DFT results

| Formula | System | Theory | Remark | Result |
|---|---|---|---|---|
| Ge(111), with one F on each top Ge atom | etch step Cl2(g) → Cl (on a further Ge) + Cl (on a further Ge), with the surface's Ge-Ge and Ge-Ge parted, and Ge-F formed (the first reaction of Cl2 near the Ge-Ge back bond of (*Ge)GeF3; once the site has reacted with 2 F2), 1.25 nm² cell | r²SCAN+rVV10 | an adsorbed atom starts beneath the surface | zero-point correction to the activation barrier from the adsorbed state -0.02 eV; ΔZPE‡ (separated reactants → TS) 0.00 eV; ZPVE correction to the adsorption energy before reaction 0.02 eV |
| otherwise H-covered Si(110) | reaction SiH3CH3(g) → SiH2CH3* + H* (dissociative adsorption) at two top atoms that face each other across a trough (bare Si and bare Si), 1.25 nm² cell | r²SCAN+rVV10 | - | zero-point energy correction to the activation energy from the adsorbed state -0.02 eV; difference in zero-point energy between the transition state and the separated reactants 0.01 eV; change in zero-point energy on adsorption, before reaction 0.03 eV; ZPE correction to the reaction energy, separated reactants → product 0.06 eV |
| hydroxylated α-cristobalite SiO2(101) with 4.9 single silanols per nm² | reaction O-Co(C5H5)* + H2O2 → O-Co(OOH)* + CpH (co-reactant's ligand exchange; following O-H* + CoCp2 → O-Co(C5H5)* + CpH; the grafted Co is bonded to one O and one OH of the surface), 1.63 nm² surface cell | r²SCAN+rVV10 | the reference surface isn't in its lowest form; the reference surface relaxed to a lower form; the surface rearranged as it relaxed | zero-point energy correction to the activation energy from the adsorbed state -0.19 eV; difference in zero-point energy between the transition state and the separated reactants -0.08 eV; change in zero-point energy on adsorption, before reaction 0.11 eV; zero-point correction to ΔE_rxn, from the separated reactants to the separated products -0.01 eV |